Computed values

With HSE06, we obtain for Cl on O's site in amorphous In-Zn oxide (In:Zn = 1:2) (at an O site originally bonded to Zn at 2.02 Å, Zn at 2.04 Å, In at 2.09 Å, In at 2.16 Å) (remark: a learned potential made the glass; not checked against measurements; one site in one model) a Fermi level, counted upwards from the conduction band minimum, at which the ion takes two electrons and parts into a neutral O vacancy and a distant ion (charge +1) of 0.38 eV.

With HSE06, we obtain for the La_{Zr}–Y_{Zr} complex in monoclinic ZrO2 (P2_1/c) (charge -1, spin 1/2, about C1 symmetry, nucleus: Y with 7 O at 2.16 to 2.48 Å, part of the defect, 2.17 Å from the atom with the most spin) (remark: this charge is never the stable one) a Voronoi spin population of the atom of -0.008 electrons, a s-projected spin magnetization within the atom's PAW sphere of -0.002 electrons, a site-projected net spin of p character (PAW sphere) of -0.004 electrons, a d-projected spin magnetization within the atom's PAW sphere of -0.010 electrons and a f component of the site's PAW-sphere spin magnetisation of 0.001 electrons.

Calculations on the gas-phase protolysis RhCp(CO)2 + HBr → RhBr(CO)2 + CpH with PW6B95-D3(BJ)//ωB97X-D3(BJ) (remark: the same calculation in ωB97M-V missed its lab check on activation energies; a lower saddle may exist) yield a H(TS) − H(separated reactants) at 298 K on the singlet (S = 0) surface of 89.9 kJ/mol.

With r2SCAN+rVV10, we obtain for an isolated slab with 6 metal-atom layers built from bulk ferroelectric Pca21 ZrO2 in the (001) orientation ([001] polar axis, 1×2 in-plane cell, 2 × (OH⁻ added to the positive side, H⁺ to the negative side), 2 × Zr→Sm substitution and 1 × O vacancy in each 53 Å² cell, dopants at mid-thickness) (remark: not checked against measurements; the doped film is only metastable) a mean bond-vector displacement upon doping in cation plane 1, counted from the positive polarization face of 0.03 Å, a mean bond-vector displacement upon doping in cation plane 2, counted from the positive polarization face of 0.05 Å, a mean bond-vector displacement upon doping in cation plane 3, counted from the positive polarization face of 0.18 Å, a mean bond-vector displacement upon doping in cation plane 4, counted from the positive polarization face of 0.39 Å, a mean bond-vector displacement upon doping in cation plane 5, counted from the positive polarization face of 0.54 Å and a mean bond-vector displacement upon doping in cation plane 6, counted from the positive polarization face of 0.50 Å.

Calculations on Cd_{In} in InAs (q = -1, n_def = 1 × 10²⁰ cm⁻³, no scattering by free carriers) with HSE06 (partly with r2SCAN force constants) + T-matrix and Boltzmann transport (remark: the same calculation in r2SCAN missed its lab check on dopants that give free carriers) yield an avg. phonon-defect scattering rate (ΔM only, f = 0.5 THz) of 2.5e-05 ns⁻¹, an avg. phonon-defect scattering rate (ΔM only, f = 1 THz) of 0.00069 ns⁻¹, an avg. phonon-defect scattering rate (ΔM only, f = 1.5 THz) of 0.013 ns⁻¹ and an avg. phonon-defect scattering rate (ΔM only, f = 2 THz) of 0.028 ns⁻¹.

With transition-state theory on ωB97M-V//r2SCAN+rVV10, we obtain for the ligand transfer F* + Si(CH3)4 → CH3* + SiF(CH3)3, which hands CH3 to a top Sc atom (originally bonded to 6 F) on ScF3(100) (6-fold coordinated site) (periodic surface cell, 1.62 nm² in area) (remark: r2SCAN+rVV10 missed its lab check on barriers; the products lie above the transition state) a base-10 logarithm of the forward rate constant in s⁻¹ at 150 °C, with the adsorbed state as the initial state of -9.6, a base-10 logarithm of the forward rate constant in s⁻¹ at 250 °C, with the adsorbed state as the initial state of -5.4 and a base-10 logarithm of the forward rate constant in s⁻¹ at 350 °C, with the adsorbed state as the initial state of -2.6.

Calculations on Os_{Al} in AlN (charge -1, spin 1, about C3v symmetry, nucleus: Al with 4 N at 1.87 to 1.93 Å, 3.27 Å from the atom with the most spin, mean of 3 alike) with HSE06 (remark: the isotropic part lacks core polarization) yield a ²⁷Al principal hyperfine constant A_ii (smallest in magnitude) of 4.64 MHz, a ²⁷Al principal hyperfine constant A_ii (middle in magnitude) of 4.88 MHz and a ²⁷Al principal hyperfine constant A_ii (largest in magnitude) of 6.19 MHz.

With r2SCAN, we obtain for one H atom captured by the Mo monovacancy in MoSi2 (I4/mmm) (H in 1-fold Si coordination) a net Bader charge of hydrogen of -0.64 e and a QTAIM atomic basin volume of H of 6.1 Å³.

Calculations on Sb on Zr's site in amorphous Cu50Zr50 (mean over sites) with RPBE on r2SCAN geometries (remark: not checked against measurements; a learned potential made the glass; only 1 site gave a value; sites were chosen for an easy hop of the host's atom) yield an E_bind to an adjacent Zr vacancy (> 0 for attraction) of 0.10 eV and an energy barrier for hopping into an adjacent Zr vacancy of 0.46 eV.

Calculations on Be on Ga's site next to interstitial Be in wurtzite GaN (P63mc) (charge +1, Cs symmetry, local vibrational mode: the 8th highest of 10, in a phonon gap) with r2SCAN yield a modal KE fraction (N neighbour, 1.68 Å from defect Be) of 0.26, a mode kinetic energy fraction on N at 1.77 Å from the defect Be atom (higher value of 2 such neighbors) of 0.19, a fractional contribution to the mode's kinetic energy from the smaller contributor of 2 nitrogen atoms 1.77 Å from the defect's beryllium of 0.18, a proportion of the vibrational mode's kinetic energy carried by the defect Be with the larger separation from its closest N of 0.07, a kinetic energy distribution (KED) fraction for one gallium atom 2.31 Å from the defect's beryllium of 0.07 and a fraction of the mode's kinetic energy on the defect Be atom that is closer to its nearest N of 0.06.

With r2SCAN, we obtain for N interstitial at the (112)[1-10] symmetric tilt GB in θ-CuAl2 (area per solute atom of 0.83 nm²) (remark: not checked against measurements; it's nearly two separate defects in one place; on the faces it's nearly two separate defects; the fracture surfaces are metastable; may depend strongly on the coverage) a Rice-Wang change in work of separation per solute atom, solute at its most stable site on either fracture surface (negative if embrittling) of 0.02 eV and a ΔW_sep (solute at its lowest-energy fracture-surface site) of 0.00 J/m².

Calculations on I_{As} in CuAu-I Ga0.5Al0.5As (atomically ordered alloy) with r2SCAN with HSE06 band edges yield a ZPL for capture of a valence-band hole (initial charge state 0) of 1.37 eV, a relaxation energy for hole capture in charge state 0 of 0.42 eV, a mean phonon energy E_ph for capture of a hole by the 0 charge state of 24 meV, a lower-bound Huang-Rhys factor for capture of a hole by the defect with charge 0 of 17.5, a classical barrier height E_b for nonradiative h⁺ capture at q = 0 of 0.53 eV and an emission linewidth at 300 K for hole capture by the 0 charge state of 0.36 eV.

With DLPNO-CCSD(T)/CBS//B3LYP-D4 plus ωB97M-V/SMD solvation, we obtain for the attack of HF(aq) that breaks the Si–N bond of Si(NH2)2(OH)-NHSiH3 (a cluster representing silicon nitride) (2 extra explicit H2O, [etchant] = 1 M, associative pathway) (remark: this method missed its lab check) a Gibbs free energy change from the separated reactants to the fourth intermediate (an adduct) at 25 °C of -59.5 kJ/mol, a Gibbs free energy of the fifth intermediate (adduct) relative to the separated reactants at 25 °C of -7.9 kJ/mol, a relative Gibbs energy of transition state 6 (separated reactants = 0), H transfer, 25 °C of -6.3 kJ/mol, a Gibbs free energy of intermediate 6 (adduct) relative to the separated reactants at 25 °C of -20.2 kJ/mol, a ΔG of the seventh saddle point relative to separated reactants, breaking of the Si-N bond, 25 °C of -11.3 kJ/mol and a relative free energy of the product complex (PC) at 25 °C, with the sum of the isolated reactants set to zero of -73.5 kJ/mol.

With rev-vdW-DF2, we obtain for PtSSe/ZrS2 heterobilayer (top/bottom) in AbC/AcB stacking, upper layer S-Pt-Se bottom to top (sites labeled bottom to top, uppercase for anions and lowercase for cations, strained to the same lattice parameter) (remark: not checked against measurements) an electrostatic potential jump from the vacuum below to the vacuum above of 658.5 mV, an interlayer shear mode of rigid layers of 17.5 cm-1 and an interlayer breathing frequency ω_LB in the rigid-layer model of 35.9 cm-1.

Calculations on a Si atom (in Cl4Si2; bonded to 3 Cl and Si) of the adsorbed product of the step N-Si(SiCl3)Cl2* + H → N-Si(SiCl3)Cl* + HCl (earlier: Si2Cl6 binds at N-H and loses Cl as HCl; SiCl3 = trichlorosilyl) on β-Si3N4(0001) slab terminated by 6.0 NH2 and 6.0 NH per square nanometer of surface (surface coverage 0.67 nm⁻²) with PBEsol ΔSCF on r2SCAN+rVV10 geometries (remark: not checked against measurements; the product may have lower forms) yield a Si 2p3/2 CLS vs. the Si site with 3 Cl and one Si as bonded neighbors in gas-phase Si2Cl6 of -2.24 eV.

With HSE06, we obtain for the C_{O}–F_{O} complex in ordered Hf0.5Zr0.5O2 (Pc) (polar orthorhombic phase, Hf and Zr in alternate (001) planes, charge -2, spin 1/2, on the O site with 1 Hf and 2 Zr at a mean 2.11 Å and the O site with 2 Hf and 2 Zr at a mean 2.19 Å, about C1 symmetry, nucleus: Zr with 7 O at 2.08 to 2.22 Å, 3.31 Å from the atom with the most spin) (remark: hardly checked against measurements for such a metal; much of the isotropic part may be the PAW potential's error; the isotropic part is numerically unsure by about 3 MHz; the orbital term is left out, and may be large; the isotropic part lacks core polarization) a smallest-magnitude principal value of the ⁹¹Zr hyperfine tensor of 13.6 MHz, an intermediate-magnitude principal value of the ⁹¹Zr hyperfine tensor of 23.5 MHz and a largest-magnitude principal value of the ⁹¹Zr hyperfine tensor of 27.7 MHz.

Calculations on polar orthorhombic (Pca21) Hf0.75Zr0.25O2 with Sr on 6.25% of the cation sites and compensating vacancies on 3.12% of the O sites (stress-free, one quasi-random Hf23Zr7Sr2O62 cell, lowest unconstrained path found for polarization reversal in 32 formula units) with HSE06 on r2SCAN+rVV10 geometries (remark: not checked against measurements) yield an activation barrier for ferroelectric switching of 32.8 meV per formula unit.

Calculations on gaseous HfCl2Br2 (name: dibromodichlorohafnium) with binary-encounter-Bethe (BEB) theory on G0W0 levels//ωB97X-D3(BJ) (remark: not checked against measurements) yield a peak value of the total electron ionisation cross-section Q_ion of 18.8 Å² and a position of the maximum in the electron ionisation cross-section of 66 eV.

With r2SCAN-D4/SMD//B3LYP-D4 with no outer waters, we obtain for the aqueous binding of C2O4²⁻ to [VO(H2O)5]²⁺ yielding [VO(C2O4)(H2O)3] + 2 H2O (ligand, in any protonation state: oxalate) (remark: the same calculation in ωB97M-V/SMD missed its lab check; the method's mean absolute error on like measurements is 10.1 log units) a log10 of the complex formation constant at 25 °C of 23.1.

Calculations on a Cl atom (bonded to 3 Y of the surface) of reacted SiMe3Cl (split into C3H9Si (on O and Y) and Cl (on Y)) on clean bixbyite Y2O3(111) surface (surface coverage 0.52 nm⁻²) with PBEsol ΔSCF on r2SCAN+rVV10 geometries (remark: its lab check passed, but had no case like this; other products may be lower) yield a binding energy E_b of the chlorine 2p3/2 level with respect to the vacuum level of the surface without adsorbates (calibrated to one measured line) of 203.25 eV.

With HSE06 on r2SCAN geometries, we obtain for Si-site In at the Si-core 90° partial (Shockley type, basal plane) in SiC (P6_3mc) (4H polytype, Burgers vector 1/3⟨1-100⟩, line along ⟨11-20⟩, glide plane (0001), core structure: glide set, with the double-period reconstruction, one defect per 12.3 Å of line) (remark: the same calculation in r2SCAN missed its lab check in Si) a binding energy to the dislocation in charge state -1 (positive = attractive) of 1.21 eV.

Calculations on the Zn solute atom at the (100) surface of Cu (Fm-3m) (surface: vicinal (9 -1 1) (no reconstruction), step-edge direction: [011], terrace width: 11.4 Å, coverage: 1 Zn per 7.6 Å of step) with PBEsol (remark: the same calculation in r2SCAN+rVV10 missed its lab check; the binding is too near zero to tell its sign) yield an E_terrace − E_step (total energies at the most stable site of each kind, positive if the step is preferred) of 0.02 eV, a change in step line energy upon Zn segregation from the terrace to the step edge of -3 meV/Å, a log₁₀ of the step/terrace Boltzmann population ratio per site at 25 °C (lowest-energy site of each, dilute limit) of 0.4, a log₁₀ of the step/terrace Boltzmann population ratio per site at 200 °C (lowest-energy site of each, dilute limit) of 0.2 and a log₁₀ of the step/terrace Boltzmann population ratio per site at 400 °C (lowest-energy site of each, dilute limit) of 0.2.

Calculations on adsorbed MoO2Br2 + adsorbed H → adsorbed MoO2Br + adsorbed HBr on Si-terminated Mo5Si3(110) with r2SCAN+rVV10//rev-vdW-DF2 (remark: the same calculation in rev-vdW-DF2 missed its lab check; a much lower path may exist) yield an E_act vs. separately adsorbed reactants of 2.35 eV.

With PBEsol, we obtain for a single Au adatom on Rh(110) a d_TS(ad–Rh), shortest, lowest-barrier hop of 2.56 Å, a height above the topmost atom of the clean surface at the saddle point of the lowest-barrier hop of 1.64 Å, a QTAIM (Bader) charge at the saddle point of the lowest-barrier hop of -0.21 e and a Hirshfeld spin moment (absolute value) of the diffusing adatom at the top of the lowest hopping barrier of 0.00 Bohr magnetons.

Calculations on TaBr5(ads) → TaBr4(ads) + Br(ads) on TaSi2(10-12) (Si termination, H precoverage 13.8 nm⁻²) (slab area 1.53 × 10⁻¹⁴ cm² per cell) with optB88-vdW//rev-vdW-DF2 (remark: the same calculation in rev-vdW-DF2 missed its lab check on clean surfaces' barriers; it may split as it lands) yield a barrier height from the adsorbed reactant to the transition state of 0.71 eV.

Calculations on the reaction Co(EtCp)2* → Co(cyclo[C(CHCH3)CHCHCHCH])(EtCp)* + H* on Si-terminated CoSi2(111) precovered with 2.7 N(CH3)2 per nm² (slab area 1.49 × 10⁻¹⁴ cm² per cell) with r2SCAN+rVV10//rev-vdW-DF2 (remark: the same calculation in rev-vdW-DF2 missed its lab check on clean surfaces' barriers) yield a barrier height from the adsorbed reactant to the transition state of 1.28 eV, an E_TS relative to the gas-phase reactant of -0.19 eV and a TS energy shift, covered minus clean surface, gas-referenced of 0.43 eV.

Calculations on an O atom (neighbours Ga at 1.86 Å (which has 4 O), Ga at 1.93 Å (4 O), Ga at 1.97 Å (4 O); 1.86 Å from the defect) at an O vacancy (charge +2; the missing O was bonded to 2 Ga and 1 Zn; nearest metals Ga at 2.0 Å, Ga at 2.4 Å, Zn at 2.7 Å, Ga at 3.5 Å and Ga at 3.7 Å) in amorphous ternary oxide containing gallium and zinc in a mole ratio of 1 to 1 with LAK on r2SCAN geometries (remark: such values missed their lab check; a learned potential made the glass) yield a NQCC C_Q for ¹⁷O of 5.64 MHz and a η_Q of 0.02.

Calculations on Pt_{Al} in alpha-Al2O3 (R-3c) (total magnetization (μB): 1 for q = -2, 0 for q = -3) with HSE06 (remark: one charge is never the lowest (negative U)) yield a (2-/3-) defect level above the top of the valence band of 6.08 eV and a (2-/3-) defect level below the bottom of the conduction band of 2.03 eV.

With r2SCAN + harmonic transition-state theory, we obtain for oxygen vacancy near the Al2O3/Al0.25Ga0.75N(0001) interface (1.7 Å into the amorphous Al2O3 from interface 2, the N face, (000-1), of Al0.25Ga0.75N against Al2O3, total charge +1, reaction: H in the O vacancy → the vacancy + H on a nearby anion) (remark: one path at one site in one model; a higher saddle may be missing; only H's modes are counted, with one too many at the saddle; no tunnelling; not checked against measurements) a factor by which the forward reaction is faster with hydrogen than with deuterium at 125 °C of 0.4 and a factor by which the forward reaction is faster with hydrogen than with deuterium at 400 °C of 0.6.

Calculations on Al on Hf's site next to Ta on Hf's site in monoclinic HfO2 (P21/c) (charge +1, spin 1/2, about C1 symmetry, nucleus: O with 1 Al at 2.08 Å and 2 Hf at 2.28 to 2.31 Å, with the most spin) with HSE06 (remark: a lower, rearranged state exists) yield a ¹⁷O isotropic hyperfine coupling constant of -50.6 MHz, a ¹⁷O anisotropic HFCC A_aniso (A∥ = A_iso + 2A_aniso) of -128 MHz, a ¹⁷O quadrupole coupling constant of -14.3 MHz, a quadrupolar asymmetry parameter η_Q of 0.24, a Voronoi spin population of the atom of 0.873 electrons and a s-projected spin magnetization within the atom's PAW sphere of 0.013 electrons.

Calculations on antipolar o-ZrO2 (Pbca) doped with 6.25 cat.% Al and with Cl on 3.12% of the anion sites (relaxed lattice parameters and positions (zero stress), one Zr30Al2O62Cl2 SQS, no configurational averaging) with r2SCAN+rVV10 yield a cell volume normalized per cation site of 33.85 Å³.

Calculations on a surface Ge atom (bonded to 3 Ge, and to Cl of the adsorbate; 1.7 Å below the adsorbate-free surface's top heavy atom) beside reacted Cl2 (split into Cl (on Ge) and Cl (with no bond to the surface)) on Ge(100)-2×1 surface saturated with H–Ge–Ge–OH dimers, all oriented the same way within a row (surface coverage 0.78 nm⁻²) with r2SCAN+rVV10 (remark: other products may be lower) yield a shortest Ge-Ge bond distance of 2.44 Å, a largest bond length d(Ge–Ge) of 2.55 Å and a germanium–chlorine bond distance to the adsorbate of 2.22 Å.